PBEsol gives S at the N position (site 2 of 2) in TaNbN (No. 8) (dopant: S, 11.1%) a density of states within about 0.4 eV of the Fermi level of 0.489 states/eV per atom.